First-principles data

| crystal | system | method | remark | lower end of the Ru–Ru bond-length range [Å] | largest bond length d(Ru–Ru) [Å] | bond length between surface Ru and adsorbate F [Å] |
|---|---|---|---|---|---|---|
| Ru(0001)-p(2×2)-O (θ = 1/4, hcp sites) | surface Ru atom (bonded to 9 Ru, and to F of the adsorbate; 1.2 Å below the adsorbate-free surface's top heavy atom; one of 2 alike) beside intact adsorbed WF6, coverage 0.99 per nm² | r2SCAN+rVV10 | partly dissociated, with a bond stretched by over 18%; a bond of the surface opens | 2.56 | 2.74 | 2.03 |